Formula; System; Method; Remark; Activation barrier from the adsorbed state [eV]; Transition-state energy relative to the separated reactants [eV]; Reverse activation barrier measured from the adsorbed final state [eV]; Energetic span δE, max(Ej − Ei) with state j after state i, desorption included [eV]
α-cristobalite SiO2(101) with 4.9 single silanols per nm²; "reaction O-Si(OEt)3* + H2O + H2O → O-Si(OH)(OEt)2* + EtOH + H2O (co-reactant's ligand exchange; following O-H* + Si(OEt)4 → O-Si(OEt)3* + EtOH; the grafted Si is bonded to one O of the surface), 1.63 nm² cell"; r²SCAN+rVV10; "this method missed its lab check on barriers; a lower path may exist"; 1.42; 0.17; 0.65; 1.46